First-principles data

Crystal; Symmetry; Case; lab value; Method; Remark; Result
orthorhombic Ti₂MoAl₅; Pmm2, no. 25; -; -; DFT (PBEsol); -; calculated energy band gap 0.00 eV
wurtzite AlN; P63mc; +1.5% shear strain between [0001] and [1-100]; "unstrained AlN (2H, P63mc): thermal conductivity 2.85 W/(cm K); unstrained AlN (P63mc): thermal conductivity 170 W/(m K) (packaging material), thermal conductivity 170 W/(m K) (packaging ceramic)"; DFT (PBEsol); -; "lowest q = 0 optical phonon frequency ν_opt (minus sign if imaginary) 235.3 cm^-1; lattice thermal conductivity at 300 K, averaged over x, y and z 307.1 W/(m·K); κ_lat ⊥ c at 300 K 319.1 W/(m·K); lattice contribution to the c-axis thermal conductivity at 300 K 282.9 W/(m·K); mean κ_lat of the monoisotopic crystal at T = 300 K 307.4 W/(m·K)"
monoclinic Mo₂InGaO₆; Pm, no. 6; -; -; hybrid DFT (HSE06); -; cell volume per atom 13.2 Å³/atom
rhombohedral BaSc₂HfO₆; R3, no. 146; -; -; r²SCAN+D3(BJ); -; cell volume per atom 13.2 Å³/atom
hexagonal CaZnSi; P6₃/mmc, no. 194; -; -; DFT (PBEsol); -; cell volume per atom 20.4 Å³/atom
monoclinic ScNbSe₄; C2/m, no. 12; -; -; LC-ωPBE; -; calculated energy band gap 5.03 eV
AuInSn2; P4/mmm; -; -; DFT (PBEsol); -; compression modulus 57 GPa
trigonal AuBiAs; P3m1, no. 156; -; -; DFT (PBEsol); -; compression modulus 76 GPa
rhombohedral Ag₃TaSSe₃; R3m, no. 160; -; -; PET-MAD-S 1.6+D3(BJ) (machine-learned potential); -; lowest q = 0 optical phonon frequency ν_opt (minus sign if imaginary) 12.13 cm^-1
rhombohedral Ga₂Al₃P₂Sb₃; R3m, no. 160; -; -; DFT (LDA); doubtful: it includes the strain energy of another functional's geometry; ΔH_f -0.22 eV/atom
triclinic InBi₃Ta₄O₁₆; P1, no. 1; -; -; DFT (PBEsol); doubtful: the cell and its end members may not have kept one structure; BiTaO₄–InTaO₄ mixing energy (P-1 endmembers as reference) 9.801 meV per atom
orthorhombic NbNS; Immm, no. 71; -; -; DFT (r2SCAN); -; density of states within about 0.2 eV of the Fermi energy 0.248 states/eV per atom